Task: estimate the r2SCAN result for MoWSi4 (Cmmm) (remark: doubtful: it includes the strain energy of another functional's geometry).
Answer: mixing enthalpy with respect to I4/mmm WSi2 and I4/mmm MoSi2 -1.774 meV atom⁻¹

Q: What does PBEsol give for the (001) surface of Mg2ZnO3 (Immm) (4.5 Å film)?
A: The surface energy σ is 2.35 J/m^2.

Q: What does SevenNet-l3i5 (machine-learned potential) give for neutral v_O in cubic barium tin oxide (40-atom cell, from the pure elements)?
A: The ΔEf is 3.67 eV.

Q: What does LDA give for the (11-20) face of gamma-molybdenum monocarbide (P-6m2, No. 187) (8.7 Å film)?
A: The WF is 4.59 eV.
In the lab, MoC (phase not stated) shows a work function of 3.8 eV.

Task: estimate the PBEsol result for C_N (site 1 of 2) in orthorhombic magnesium silicon nitride (1 in 16).
Answer: substitution energy E_sub 4.43 eV

Q: What does PBE give for the (11-20) surface of theta-TaN (P-6m2) (13.3 Å film)?
A: The surface energy σ is 3.10 J/m^2.

Task: estimate the r2SCAN result for the (100) face of marcasite-type osmium diantimonide (8.9 Å film).
Answer: WF 4.66 eV

Q: What does MACE-MPA-0 (machine-learned potential) give for nickel monoaluminide (P213, No. 198)?
A: The formation energy from the elements is -0.63 eV atom⁻¹.
In experiments on NiAl (cubic, Pm-3m), the formation enthalpy is -118.4 kJ/mol (298 K).

Task: estimate the r2SCAN result for a neutral Al vacancy (site 2 of 3) in InAl5N6 (R3) (24-atom cell).
Answer: mean outward relaxation of the nearest neighbours around the defect 0.211 Å and largest displacement magnitude among host-lattice atoms 0.219 Å

Q: What does HSE06@PBE give for the (001) face of pyrite-type HAlO2 (4.8 Å film)?
A: The calculated electronic band gap is 6.01 eV.

Task: estimate the PBE result for Sb_Pt in SnPtS3Se (P3m1, No. 156) (under -0.8% of biaxial strain in the (0001) plane (on the ordered crystal's own axes), 11.1% Sb).
Answer: calculated widest band gap in the vicinity of the Fermi level 0.593 eV and calculated ε(lowest unoccupied) − ε(highest occupied) 0.000 eV

Q: What does PBE+D3(BJ) give for antimony tritelluride (Pnma, No. 62)?
A: The electron effective mass is 0.09 m_e.